Computed values

Compound	Symmetry	System	Method	Remark	Surface energy γ [J/m2]	observed
CsCu2F6	I41/amd	(301) surface	r²SCAN+rVV10	perhaps lowered by a distortion	0.7	-
rutile-type CaCl2	-	(1 0 1) facet	DFT (r2SCAN)	-	0.3	-
Ti2VAl	Cmcm, No. 63	(0 2 1) facet	DFT (r2SCAN)	-	2.1	-
Sr3N2	R-3c, No. 167	(01-12) facet	DFT (r2SCAN)	-	0.7	-
Fr2Nd2MgCdPo6	Amm2, No. 38	(0 0 1) facet	DFT (r2SCAN)	may be polar	0.3	-
Rh2O3(II)-type Fe2O3	Pbcn, No. 60	(1 0 0) facet	r²SCAN+U	-	1.2	Fe2O3 (R-3c): mean surface energy = 1.35 J/m² (300 K)
BaCl2	P4_2/mnm, No. 136	(2 1 0) facet	r²SCAN+rVV10	perhaps lowered by a distortion	0.2	-
Zr3O	R-3m	(22-43) surface	DFT (r2SCAN)	-	1.8	-
WMn2B4	Immm	(110) surface	DFT (r2SCAN)	-	2.0	-
4H-Ge	-	(20-21) facet	DFT (r2SCAN)	-	1.1	Ge (Fd-3m): surface energy = 1.06 J/m² ({111} implied)
InSn2Bi	Pmmn, No. 59	(0 0 1) facet	r²SCAN+rVV10	-	0.5	-
CrMoO3	R-3, No. 148	(2-1-16) facet	r²SCAN+U	-	2.1	-